* W5Ta3N8 (C2/m): DFT (r2SCAN) (remark: doubtful) energy of mixing from WN and TaN in the P63mc structure -11.78 meV/atom